Calculated properties

* MoPd$_{2}$Ge$_{3}$ (space group No. 26), neutral antisite molybdenum on the palladium sublattice (5-fold site), relative to the pure elements, supercell of 24 atoms: AM05 (remark: doubtful: it includes the strain energy of another functional's geometry) formation energy E$_{f}$ 2.15 eV
* MgSc$_{2}$Si$_{2}$ (space group No. 127), manganese incorporated on the scandium sublattice, site fraction 1/12: DFT (PBEsol) density of states N(E) averaged over approximately E$_{F}$ ± 0.4 eV 0.454 states/eV per atom, spin polarisation near the Fermi level 4.07 %, total spin moment per cell 2.954 Bohr magnetons, largest local spin magnetic moment μ$_{spin}$ 3.216 Bohr magnetons
* NbRuGe (11$\bar{2}$0) surface (space group No. 187), 8.5 Å thick layer: DFT (PBEsol) surface formation energy 2.53 J/m²
* rhombohedral Al$_{4}$C$_{3}$, antimony incorporated on the carbon sublattice (5-fold site), site fraction 1/27: hybrid DFT (HSE06) substitution energy E$_{sub}$ 6.43 eV
* BeHgZnTe$_{3}$ (010) surface (space group No. 44), 8.5 Å thick layer: sX-LDA electron affinity χ 3.75 eV
* VCo2Si3 (space group R3m), Pt substituting for Co (next to 7 Si and 1 V), 1 in 8: DFT (r2SCAN) density of states N(E) averaged over approximately E$_{F}$ ± 0.4 eV 0.310 states/eV per atom
* NbPd$_{3}$Zn$_{2}$ (space group No. 123): DFT (r2SCAN) V/N 14.6 Å³ per atom
* Sc$_{3}$AlN$_{2}$ (space group No. 194): DFT (r2SCAN) cell parameter a 3.196 Å, c-axis length 19.71 Å